{"compound": "Rh2WMg(110) slab", "space_group": "P4/mmm", "system": "4.0 Å thick layer", "method": "MS-PBEl", "remark": "doubtful: it includes the strain energy of another functional's geometry", "surface energy [J/m2]": 2.33}
{"compound": "Ga3Co2Mn", "space_group": "P4/mmm", "method": "HSE06", "calculated band gap [eV]": 0.00}